First-principles data

At the r2SCAN level, Hf3Co2Ni4Si6 [C2/m] shows a density of states within about 0.4 eV of the Fermi level of 0.396 states/eV per atom, a spin polarisation near the Fermi level of -6.76 % and a largest spin moment on one atom of 1.014 μB.

According to OFR2, Ga1 N2 Ti3 [#194] has a density of states within about 0.4 eV of the Fermi level of 0.487 states/eV per atom.

At the r2SCAN+SOC level, neutral V_As in As3 Sb1 Te4 Y8 [#166] (simulation box of 32 atoms) shows a density of states within about 0.4 eV of the Fermi level of 0.419 states/eV per atom.

At the LDA level, Ag5 Pt1 [#123] shows a density of states within about 0.4 eV of the Fermi level of 0.393 states/eV per atom.

According to optB88-vdW, Ag3 Ba2 Ga1 In4 [#115] has a density of states within about 0.4 eV of the Fermi level of 0.576 states/eV per atom.

According to HSE06, I_Te in Cu3 Mo1 Te4 [#215] (1 out of 16) has a density of states within about 0.4 eV of the Fermi level of 0.524 states/eV per atom.

At the BEEF-vdW level, Mn_Co (site 1 of 3) in B3 Co7 [#186] (1 out of 28) shows a density of states within about 0.4 eV of the Fermi level of 0.974 states/eV per atom, a spin polarisation near the Fermi level of -54.09 %, a net spin moment of the cell of 30.65 μB and a largest spin moment on one atom of 2.410 μB.

According to r2SCAN+D3(BJ), Sc2ZnAl3 [P63/mmc] has a density of states within about 0.4 eV of the Fermi level of 0.631 states/eV per atom.

According to r2SCAN, SrCa11 [P4/mmm] has a density of states within about 0.4 eV of the Fermi level of 1.068 states/eV per atom.

According to r2SCAN+rVV10, Mg4SnSb [P4/mmm] (remark: doubtful) has a density of states within about 0.4 eV of the Fermi level of 0.371 states/eV per atom.

According to r2SCAN+SOC, Ti_Ta (site 3 of 3) in C3 Hf1 Ta3 [#160] (1 out of 12) has a density of states within about 0.4 eV of the Fermi level of 0.379 states/eV per atom.

According to HSE12s, Pt_Pd in Pd1 Si1 Sr1 [#198] (1 out of 16) has a density of states within about 0.4 eV of the Fermi level of 0.241 states/eV per atom.